First-principles data

formula & symmetry & case & theory & remark & result \\
\hline
NiNa2H4 & I4/mmm, #139 & - & DFT-PBEsol & - & density 2.68 g/cm³; energy above competing phases -1 meV/atom; states at Fermi level 0.14 per eV per atom \\
Ti3TaN & Pm-3m & - & r2SCAN+rVV10 & - & volume 14.3 Å³ per atom \\
AlLaBaO4 & P212121, #19 & - & DFT-HSE06 & - & theoretical band gap 6.07 eV \\
Zr5Rh2In4 & Pbam & (120) surface & DFT-r2SCAN & - & work function 3.99 eV \\
GaCdAgTe3 & Cm, #8 & - & DFT-r2SCAN & - & density 5.77 g/cm³; energy above competing phases 22 meV/atom; cohesive energy 2.66 eV/atom \\
ZnAu7 & Fm-3m, #225 & - & r2SCAN+rVV10 & - & net magnetic moment 0.00 μB per atom \\
Hf3TiV8 & Cm & (31-1) surface & DFT-r2SCAN & - & surface energy 2.05 J/m² \\
(20-21)-oriented Pt5Gd3 surface & P-62m, #189 & - & r2SCAN+rVV10 & - & surface energy 1.67 J/m² \\
(0 0 1)-oriented WTi3 surface & P21/m, #11 & - & DFT-r2SCAN & - & surface energy 1.70 J/m² \\
(2 1 0)-oriented orthorhombic TiLa2O5 surface & - & - & DFT-r2SCAN & - & semilocal electron affinity 2.06 eV; semilocal ionisation energy 5.97 eV \\
Nd3SbTe2 & Immm, #71 & point defect B_i & r2SCAN+rVV10 & 4f moments left out & binding energy of one added B atom -2.20 eV; volume that one added B atom takes up 6.9 Å³; change of the cell's net moment with one B atom added 0.00 μB \\
wurtzite indium(III) phosphide & P63mc, #186 & point defect Ge_P & the study of a defect (r2SCAN, against HSE06's band edges) & - & defect's formation energy in mid-gap, under the growth that favours it 0.74 eV \\
Sn2TiO6 & P42/mnm, #136 & neutral point defect Vac_O & DFT-HSE06 & - & change of the net moment by a vacancy 0.00 μB \\
Ba2SiS4 & Pnma & - & r2SCAN+rVV10 & - & volume 25.9 Å³ per atom \\
CaVP2O8 & C2/m, #12 & - & r2SCAN+U & - & volume 11.9 Å³ per atom \\
Mg6YCa & Amm2, #38 & - & DFT-r2SCAN & - & density 2.20 g/cm³; energy above competing phases 38 meV/atom; cohesive energy 2.12 eV/atom; states at Fermi level 0.66 per eV per atom \\
(0001)-oriented Lu3C2Sb surface & P63/mmc, #194 & - & DFT-r2SCAN & - & work function 4.70 eV \\
C6H10O2N2·H2O & P-1, #2 & - & r2SCAN+rVV10 & - & formation energy -0.45 eV per atom \\
Rh2PtSn4 & C2/m & (001) surface & DFT-r2SCAN & - & work function 4.27 eV \\
Ca2PbAlF9 & P-1 & - & DFT-r2SCAN & - & net magnetic moment 0.00 μB per atom \\
Bi2Ba3O8 & R-3m, #166 & - & DFT-HSE06 & - & complexity factor of the electrons in HSE06 1; electron mass in HSE06, in the lightest direction 0.35 mₑ; electron mass in HSE06, in the heaviest direction 0.46 mₑ; least vertical distance from the electrons' band to the next, near its edge, in HSE06 0.61 eV; assured complexity factor of the electrons in HSE06 1; assured density-of-states mass of the electrons in HSE06 0.40 mₑ \\
(11-20)-oriented MoBi6O12 surface & R-3, #148 & - & r2SCAN+rVV10 & - & semilocal electron affinity 2.69 eV; semilocal ionisation energy 4.63 eV \\
minium (lead tetroxide) & - & point defect Mg_i & the study of a defect (r2SCAN, against HSE06's band edges, with one trapped carrier's self-interaction removed) & - & defect's formation energy in mid-gap, under the growth that favours it 2.33 eV; interstitial's formation energy in mid-gap, from its element -2.95 eV \\
Sc4GeS2 & Cmcm, #63 & neutral point defect Vac_S & DFT-r2SCAN & - & change of the net moment by a vacancy 0.00 μB \\